Simulation summary

r2SCAN shifted to the HSE06 gap+SOC run on SrBiO(BO3) (P21/c) finished: onset of direct absorption at 1 per μm = 4.32 eV, calculated onset above band gap = 0.08 eV, onset of direct absorption at 10 per μm = 4.57 eV, direct absorption at 589 nm = 0.00 per μm, efficiency of an ideal solar cell 0.5 μm thick by direct absorption = 0.0 %